DFT results

HSE06 with spin-orbit coupling where it matters, averaged at 300 K, over all directions predicts that ZnAlAsSe (space group P-3m1) has an average hole effective mass (HSE06) of 0.43 m_0.
HSE06 predicts that orthorhombic AgMgVO₄ (space group Pnma, #62) has a theoretical E_gap of 3.89 eV.
G₀W₀@r2SCAN predicts that rhombohedral KLaTe₂ (space group R3̄m, #166) (start: r²SCAN) has a minimum direct gap from r²SCAN-based G₀W₀ of 3.41 eV and a minimum direct gap minus fundamental gap from G0W0 on top of r2SCAN of 0.66 eV.
HSE06 predicts that tetragonal Pb₄HfTi₃O₁₂ (space group I4mm, #107) has a net spin moment of 0.00 Bohr magnetons per atom.
r2SCAN+U predicts that monoclinic PtVO₄ (space group Pc, #7) has a calculated density of 8.39 g/cm³ and an E_compound − E_competing phases of 63 meV per atom.
Boltzmann equation in r2SCAN+rVV10 gives orthorhombic BaSrMgP₂ (space group Cmc2₁, #36) a proportion of κ_L due to wave-like phonon tunnelling at room temperature (Boltzmann equation, r2SCAN) of 4.03 %, a κ_L anisotropy (max/min) at room temperature from the r²SCAN phonon BTE of 2.35, a lowest principal lattice thermal conductivity at room temperature from the phonon Boltzmann equation with r2SCAN force constants of 1.67 W/(m K), an average frequency-normalised phonon linewidth at room temperature (Boltzmann transport, r2SCAN) of 1.66 % and an orientation-averaged phonon thermal conductivity at room temperature from r²SCAN Boltzmann transport calculations of 2.83 W/(m K).
Boltzmann equation in r2SCAN+rVV10 predicts that half-Heusler LiInSi (temperature: 300) has an orientation-averaged phonon thermal conductivity at room temperature from r²SCAN Boltzmann transport calculations of 11.90 W/(m K), a lowest principal lattice thermal conductivity at room temperature from the phonon Boltzmann equation with r2SCAN force constants of 11.90 W/(m K), a κ_L anisotropy (max/min) at room temperature from the r²SCAN phonon BTE of 1.00, a mode-averaged phonon linewidth normalized by frequency at room temperature in r2SCAN with van der Waals corrections of 1.6 % and a proportion of κ_L due to wave-like phonon tunnelling at room temperature (Boltzmann equation, r2SCAN) of 0.66 %.
Boltzmann equation in r2SCAN gives monoclinic PbNd₃Sn₃TaO₁₄ (space group P2₁, #4) a proportion of κ_L due to wave-like phonon tunnelling at room temperature (Boltzmann equation, r2SCAN) of 46.00 %, a κ_L anisotropy (max/min) at room temperature from the r²SCAN phonon BTE of 1.39, a lowest principal lattice thermal conductivity at room temperature from the phonon Boltzmann equation with r2SCAN force constants of 1.11 W/(m K), a r2SCAN average phonon linewidth-to-frequency ratio at room temperature of 3.7 % and a lattice thermal conductivity (κ_xx + κ_yy + κ_zz)/3 at room temperature in r2SCAN of 1.35 W/(m K).
Boltzmann equation in r2SCAN predicts that rhombohedral BeHfO₃ (space group R3̄c, #167) (temperature: 300) has an orientation-averaged phonon thermal conductivity at room temperature from r²SCAN Boltzmann transport calculations of 18.70 W/(m K), a lowest principal lattice thermal conductivity at room temperature from the phonon Boltzmann equation with r2SCAN force constants of 18.45 W/(m K), a κ_L anisotropy (max/min) at room temperature from the r²SCAN phonon BTE of 1.04, an average frequency-normalised phonon linewidth at room temperature (Boltzmann transport, r2SCAN) of 1.16 % and a proportion of κ_L due to wave-like phonon tunnelling at room temperature (Boltzmann equation, r2SCAN) of 1.53 %.
r2SCANh gives rhombohedral Ni₅Ti₃O₁₂ (space group R3, #146) a theoretical E_gap of 1.81 eV.
strained cells' stresses (r2SCAN+rVV10) predicts that rhombohedral Ge₂Te₃ (space group R3̄, #148) (temperature: 600, bands: hse06, carriers: electrons, doping: 19) has an AMSET input longitudinal modulus of 31 GPa.
r2SCAN+rVV10 predicts that Ruddlesden-Popper Ba₂SnO₄ (space group I4/mmm, #139) (temperature: 300) has a maximum directional lattice thermal conductivity at room temperature from the Boltzmann transport equation with r2SCAN of 7.22 W/(m K), an average lattice thermal conductivity κ_L at room temperature without isotope scattering (Boltzmann transport equation, r2SCAN) of 6.65 W/(m K), a four-phonon contribution to the total scattering rate of heat-carrying phonons at room temperature (BTE, r2SCAN) of 8.0 %, a phonon mean free path at which the normalized cumulative κ_L reaches 0.5 (BTE with r2SCAN, T = 300 K) of 48.7 nm, a r2SCAN phonon thermal conductivity in the a direction at room temperature from Boltzmann transport theory of 7.22 W/(m K) and a BTE-calculated b-direction phonon thermal conductivity κ_ph at room temperature in r2SCAN of 7.22 W/(m K).